With PBEsol, we obtain for tetragonal SrPdSi₃ (I4mm, #107) (remark: without LO-TO splitting) a highest Γ-point phonon frequency of 349 cm⁻¹.

With SevenNet-l3i5 (machine-learned potential), we obtain for tetragonal VCr₄Al (P4/mmm, #123) (remark: without LO-TO splitting) a highest Γ-point phonon frequency of 353 cm⁻¹.